## Pd5Pt2Ag2 [P-1]
DFT (r2SCAN) results
ΔH<sub>f</sub>: -0.03 eV/atom

## C<sub>15</sub>H<sub>16</sub>N<sub>2</sub> [P-1]
r2SCAN+rVV10 results
ΔH<sub>f</sub>: -0.05 eV/atom

## YRh2Ga [R-3m]
DFT (r2SCAN) results
ΔH<sub>f</sub>: -0.89 eV/atom

## TaMg<sub>2</sub>AcN<sub>4</sub> [Pmn2<sub>1</sub>]
DFT (r2SCAN) results
ΔH<sub>f</sub>: -1.31 eV/atom

## InPd<sub>2</sub>Sr [Pmma]
DFT (r2SCAN) results
ΔH<sub>f</sub>: -0.67 eV/atom

## CaYPdAu [Amm2]
DFT (r2SCAN) results
ΔH<sub>f</sub>: -0.85 eV/atom

## Zn3GaAl [C2/m]
DFT (r2SCAN) results
ΔH<sub>f</sub>: 0.11 eV/atom

## Sn<sub>3</sub>ZnIr<sub>2</sub>Ba<sub>2</sub> [Cm]
DFT (r2SCAN) results
ΔH<sub>f</sub>: -0.54 eV/atom

## Hg3ZrS2F6 [P-3m1]
DFT (r2SCAN) results
ΔH<sub>f</sub>: -2.28 eV/atom

## NpPdLi<sub>2</sub>O<sub>6</sub> [R3]
DFT (r2SCAN) results
ΔH<sub>f</sub>: -2.03 eV/atom

## GaAg<sub>2</sub>TlS<sub>4</sub> [I-4]
DFT (r2SCAN) results
ΔH<sub>f</sub>: -0.43 eV/atom

## Ti<sub>2</sub>PaLi<sub>3</sub>Te<sub>6</sub> [C2/m]
r2SCAN+rVV10 results
ΔH<sub>f</sub>: -1.01 eV/atom